Simulation summary

Tb6YTe8 in Fm-3m | r²SCAN+rVV10 | E_form: -1.64 eV atom⁻¹